Within optB88-vdW, the (110) surface of PtCuAl (F-43m) (10.2 Å film) is found to have a calculated band gap Eg of 0.00 eV.

A (110) slab of TaW2Mo (F-43m, No. 216) (9.0 Å slab) was studied in HSE06, where its calculated band gap Eg equals 0.00 eV.

A (10-10) slab of Zr2Fe3Si (P6_3/mmc, No. 194) (12.8 Å slab) was studied in r²SCAN+rVV10, where its calculated band gap Eg equals 0.00 eV.

A (100) slab of IrNi4 (I4/m, No. 87) (8.4 Å slab) was studied in r2SCAN, where its calculated band gap Eg equals 0.00 eV.

Fe3GeTe2 (FGT) (P6_3/mmc, No. 194) was studied in rVV10, where its calculated band gap Eg equals 0.00 eV.

The (100) surface of ScCo4Sb2 (P42/mnm) (10.9 Å film) was studied in PBEsol+DMFT, where its calculated band gap Eg equals 0.00 eV.

Within HSE06, BeZn4S3Te2 (R3m, No. 160) is found to have a calculated band gap Eg of 1.38 eV.

Within HSE12, the (11-20) surface of SrZrPI (R3m) (4.0 Å film) is found to have a calculated band gap Eg of 0.43 eV.

The (100) surface of Pb2HfRuO6 (I4/m) (11.3 Å film) was studied in r2SCAN (remark: doubtful: the cell may not be fully relaxed), where its calculated band gap Eg equals 0.00 eV.

Within HSE06, Zr6N5O (C2/m, No. 12) is found to have a calculated band gap Eg of 0.00 eV.

Pd4Cu3Ga2 (P-3m1, No. 164) was studied in HSE06, where its calculated band gap Eg equals 0.00 eV.

A (001) slab of ScPdIn2 (Cmcm, No. 63) (7.3 Å slab) was studied in HSE12s, where its calculated band gap Eg equals 0.00 eV.